{"compound": "LaZn3As3", "space_group": "Pnma", "system": "Zn on As's site, site 4c at 0.14 0.25 0.57", "method": "HSE06", "(0/1+) level relative to the valence band maximum [eV]": 0.41, "(0/1+) level's depth below the conduction band minimum [eV]": 0.03}
{"compound": "Mn6C2N", "space_group": "P-31m, #162", "method": "r2SCAN + spin-orbit coupling", "orbital moment per Mn atom (M ∥ c) [μB]": 0.013, "orbital magnetic moment of manganese with spins along [1 −1 0] [μB]": 0.012}